dissociative ionization of gaseous Si(SiCl3)Cl2 to SiCl2⁺ + SiCl3 + 2e⁻ by electron impact by CCSD(T)//ωB97X-D3(BJ) (remark: not checked against measurements) -> thermochemical threshold at 0 K 11.16 eV
dissociative electron attachment to gas-phase AsH2(SiH3) forming SiH3⁻ and AsH2 by B2GP-PLYP-D3(BJ)//ωB97X-D3(BJ) (remark: not checked against measurements) -> thermochemical threshold at 0 K 1.48 eV
gas-phase dissociative electron attachment e⁻ + AlMe(iPr) → Al(iPr) + CH3⁻ by CCSD(T)//ωB97X-D3(BJ) (remark: not checked against measurements) -> thermochemical threshold at 0 K 1.80 eV
the gas-phase dissociative ionization e⁻ + AuCl(PF3) → AuCl + PF3⁺ + 2 e⁻ by r2SCAN-D4//ωB97X-D3(BJ) (remark: not checked against measurements) -> thermochemical threshold at 0 K 13.67 eV
gas-phase reaction e + RuF(CO)4 → CO⁺ + RuF(CO)3 + 2e by B2GP-PLYP-D3(BJ)//ωB97X-D3(BJ) (remark: not checked against measurements) -> thermochemical threshold at 0 K 15.11 eV
the gas-phase dissociative electron attachment e⁻ + AlH3 → AlH2 + H⁻ by PBE0-D3(BJ)//ωB97X-D3(BJ) (remark: not checked against measurements) -> thermochemical threshold at 0 K 2.79 eV
gas-phase dissociative ionization e⁻ + Si(iBu)Cl3 → Si(iBu)Cl2 + Cl⁺ + 2 e⁻ by r2SCAN-D4//ωB97X-D3(BJ) (remark: not checked against measurements) -> thermochemical threshold at 0 K 17.67 eV
the gas-phase ion-pair formation e⁻ + HCOOMe → OCH3⁻ + HCO⁺ + e⁻, parent molecule: methyl formate by B2GP-PLYP-D3(BJ)//ωB97X-D3(BJ) (remark: not checked against measurements) -> thermochemical threshold at 0 K 10.87 eV
Cl⁻ production by DEA to gas-phase WH2Cl4 with WH2Cl3 as the neutral fragment by r2SCAN-D4//ωB97X-D3(BJ) (remark: not checked against measurements; a structure keeps a stray imaginary mode) -> thermochemical threshold at 0 K -0.66 eV
gas-phase dissociative electron attachment e⁻ + 4-FC6H4NH2 → C6H6N⁻ (SMILES Nc1cc[c]cc1) + F, parent molecule: 4-fluoroaniline by PBE0-D3(BJ)//ωB97X-D3(BJ) (remark: not checked against measurements) -> thermochemical threshold at 0 K 4.55 eV
ionizing collision of an electron with a free CFClBr molecule producing CFCl + Br⁺ + 2e by B2GP-PLYP-D3(BJ)//ωB97X-D3(BJ) (remark: not checked against measurements) -> thermochemical threshold at 0 K 13.58 eV
gas-phase ion-pair formation e⁻ + nPrSH → nPr⁺ (rearranged) + SH⁻ + e⁻, parent molecule: 1-propanethiol by CCSD(T)//ωB97X-D3(BJ) (remark: not checked against measurements) -> thermochemical threshold at 0 K 8.15 eV
gas-phase dipolar dissociation e⁻ + Fe(CO)2 → Fe(CO)⁻ + CO⁺ + e⁻ by ωB97M-V//ωB97X-D3(BJ) (remark: not checked against measurements; spin-contaminated) -> thermochemical threshold at 0 K 14.70 eV
H⁻ formation from gaseous SiH3O by electron-induced ion-pair dissociation, leaving Si(O)H2⁺, parent molecule: siloxy radical by ωB97M-V//ωB97X-D3(BJ) (remark: not checked against measurements) -> thermochemical threshold at 0 K 10.95 eV
the gas-phase ion-pair formation e⁻ + SbCl3(PH3) → SbCl2(PH3)⁺ + Cl⁻ + e⁻ by PBE0-D3(BJ)//ωB97X-D3(BJ) (remark: not checked against measurements) -> thermochemical threshold at 0 K 6.60 eV
the gas-phase dissociative electron attachment e⁻ + GaH(OMe)2 → Ga(OMe)2 + H⁻ by B2GP-PLYP-D3(BJ)//ωB97X-D3(BJ) (remark: not checked against measurements) -> thermochemical threshold at 0 K 2.82 eV